First-principles data

1. In3AlP2Sb2 (Amm2), neutral phosphorus antisite on the antimony site (P_Sb) (next to 4 In), 32-atom supercell, elemental reference states: PBEsol formation energy -0.6 eV